First-principles data

We ran DFT-HSE06 on Ag2AsPN4 [I-4] and found that its transverse sound velocity vt of the polycrystalline aggregate is 3.301 km s⁻¹ and its Debye temperature (elastic) is 482.4 K.